DFT results

- Ni2CoV3Si3 (Amm2): GGA-PBEsol largest atomic moment 0.58 μB, magnetisation 0.00 T, size of the spin polarisation at Fermi level 0.00 %, lead of parallel spins over the best other order -12 meV per magnetic atom
- La4AsO2 (C2/m): r²SCAN+rVV10 (remark: the magnetic order is undecided) largest atomic moment 0.03 μB, magnetisation 0.04 T, size of the spin polarisation at Fermi level 30 %